First-principles data

1. rock-salt MnSe: r2SCAN meta-GGA ρ_calc 5.58 g/cm3, energy relative to competing phases 40 meV/atom, atomization energy per atom 3.78 eV/atom; vs measured: density = 5.47 g/cm³ (α, NaCl type, X-ray lattice constant), cohesive energy = 680 kJ/mol (heats of formation)
2. RbCr4O8 [I4/m]: GGA-PBE maximum on-site magnetic moment 1.89 μ_B, saturation magnetization 0.72 T, magnitude of the spin polarization at the Fermi level 100 %, energy of the lowest non-ferromagnetic order relative to the ferromagnetic state 22 meV per magnetic atom